Computed values

amorphous oxide with a metal composition of In:Ga:Zn = 1:3:2, Zn atom (bonded to 4 O; to 5 O without the defect; 2.65 Å from the defect) at an O vacancy holding two H (charge +2; as one H on metal and a hydroxyl; the missing O was bonded to 2 In, 1 Ga and 1 Zn; nearest metals Ga at 1.7 Å, In at 2.2 Å, Zn at 2.6 Å, In at 2.7 Å and Ga at 3.7 Å) by LAK on r²SCAN geometries (remark: such values missed their lab check; a learned potential made the glass) -> nuclear quadrupole coupling constant C_Q of ⁶⁷Zn 27.4 MHz